Task: estimate the DFT (PBEsol) result for CrAgSrTe3(010) [#11] (8.4 Å film).
Answer: surface energy 0.59 J/m2

Task: estimate the hybrid DFT (HSE06) result for Ga3ZnCa(100) [#119] (6.2 Å film) (remark: doubtful: it includes the strain energy of another functional's geometry).
Answer: surface energy 0.95 J/m2